| formula | symmetry | system | functional | remark | result |
|---|---|---|---|---|---|
| ThNbC2 | R-3m | neutral C vacancy, C-rich | r²SCAN | - | defect formation energy 0.40 eV |
| CO | Pnma | (111) surface | r2SCAN+rVV10 | - | surface energy 0.05 J/m² |
| NbRuSr2O6 | P21/c | (11-2) surface | r²SCAN | - | work function 4.21 eV |
| InMg2CuSe4 | Cm | (010) surface | RPBE | - | adsorption energy of H by RPBE 0.61 eV |
| Ga3CuHf2 | Cm | (111) surface | r²SCAN | - | surface energy 1.57 J/m² |
| Al2Pd5Tb | I4/mmm | - | r²SCAN | - | energy of formation -0.97 eV per atom |
| Sn3CoFe2 | Cmmm | (001) surface | r²SCAN | - | work function 4.64 eV |
| zincblende MgTe | - | interstitial Fe atom (Fe_i) | r2SCAN+rVV10, against HSE06's band edges | - | defect's donor level, below the conduction-band bottom 0.64 eV; defect's acceptor level, above the valence-band top 2.95 eV; defect's deepest level, from the nearer band edge 0.64 eV |
| tetragonal Ruddlesden-Popper Hf2Sr3O7 | - | - | r²SCAN | - | volume 14.7 Å³ per atom |
| Au3Pd2Y3 | P-62m | - | r²SCAN | - | net moment 0.00 μB per atom |
| ZrSi2-type HfGe2 | - | (010) surface | r²SCAN | - | surface energy 1.30 J/m² |
| Ga2Ca3Ge3O12 | Ia-3d | (100) surface | r²SCAN | may be polar | surface energy 1.50 J/m² |